Simulation summary

[SevenNet-0 (machine-learned potential)] Ti2NbPd9 [P4/mmm], neutral Pd vacancy (site 3 of 4), 48-atom cell, from the pure elements: E_f = 1.49 eV
[HSE06] YRhPtSi2 [I-4m2], neutral missing rhodium atom, 25 atoms per supercell: density of states within about 0.4 eV of the Fermi energy = 0.352 states/eV per atom
[HSE06] VNi2Ge, (010)-oriented slab, film thickness ~8 Å, plane indexed on the ordered lattice, Pd replacing the outermost Ni atoms: density of states within about 0.2 eV of the Fermi energy = 0.398 states/eV per atom
[PBEsol] Mg5Rh4In (110) surface [P4/mmm], 8.8 Å thick layer: density of states within about 0.2 eV of the Fermi energy = 0.700 states/eV per atom
[PBEsol] Zr5Ru [C2/m]: Debye temperature ΘD from the average sound velocity = 304.1 K
[vdW-DF2] Ti2VO6 [P42/mnm]: maximum spin magnetic moment on a single atom = 0.836 Bohr magnetons
[HSE06+D3(BJ)] HfZr2PtTe8 [P3m1], tellurium-site bismuth (site 3 of 8), substituted fraction x = 1/32 (remark: doubtful): density of states within about 0.4 eV of the Fermi energy = 0.206 states/eV per atom
[HSE06] ZrRh3Ge2 [P63/mmc], (10-10) surface, 7.3 Å film: density of states within about 0.2 eV of the Fermi energy = 0.443 states/eV per atom
[HSE06] CsAu2P (010) surface [Cmcm], 14.4 Å thick layer: calculated direct band gap = 1.671 eV
[PET-OMat-S (machine-learned potential)] silica [P-1], silicon-site lead (site 2 of 2), substituted fraction x = 1/12: ΔE_sub = 7.50 eV
[HSEsol] Ti2VSn2S10 [C2/m], isolated sheet, 1L: maximum spin magnetic moment on a single atom = 1.068 Bohr magnetons
[r2SCAN] Mg2Sc6N [Fm-3m]: cell volume per atom = 21.2 Å³/atom